Q: What does LAK on r2SCAN geometries give for Mn-doped InAs (F-43m, 5.6×10²⁰ cm⁻³, 3.12% of In sites substituted) (periodic doping, neutral charge state, lattice vectors held at pristine r2SCAN+rVV10 values, SOC off) (remark: not checked against measurements)?
A: The average energy of the spin-minority Mn d-derived level within the conduction band, referenced to the valence-band maximum is 2.25 eV, the minimum energy of the minority-spin Mn d band within the conduction band, measured from the valence-band edge is 1.97 eV, the highest energy of the minority-spin Mn d-like states in the conduction band above the top of the valence band is 3.07 eV, the fractional occupation of the conduction-band Mn d level in the minority spin channel is 0.0 % and the share on Mn of the minority-spin Mn d level in the conduction band is 45 %.